Calculated properties

## orthorhombic Cr₂Rh₃Pt₃ [Pmmm]
r2SCAN results
electrons per atom (filled shells, Cr 3d): 4.9
band centre from the Fermi level (filled shells, Cr 3d): -2.34 eV
electrons per atom (filled shells, Rh 4d): 8.3
band centre from the Fermi level (filled shells, Rh 4d): -2.90 eV
electrons per atom (filled shells, Pt 5d): 8.9
band centre from the Fermi level (filled shells, Pt 5d): -3.99 eV

## full-Heusler Rh₂MnSn, 119Sn Mössbauer parameters
r2SCAN results
isomer shift against CaSnO3 or SnO2 (Sn): 1.25 mm/s
quadrupole splitting (Sn): 0.00 mm/s

## C10H8O2 [P-1]
r2SCAN+rVV10 results
electron mass (at 3° from b): 1.8 m_e
electron mass (at 9° from a): 11 m_e

## Rb2PdI2Cl4 [I4/mmm]
r2SCAN+rVV10 results
hole mass (in the ab plane): 1.4 m_e
hole mass (along c): 0.98 m_e

## tetragonal Ti₄MnIr [P4/mmm]
r2SCAN results
mean field temperature: 526 K
Curie Weiss temperature: 501 K
magnon bandwidth: 394 meV

## V3W3Si2 [R32]
r2SCAN results
formation energy: -0.40 eV per atom

## tetragonal Cs₂TaSeCl₅ [I4mm]
r2SCAN+rVV10 results
volume: 30.4 Å³ per atom

## orthorhombic Na₂TeCl₅ [Cmcm]
r2SCAN+rVV10 results
states at Fermi level with spin-orbit coupling: 0.07 per eV per atom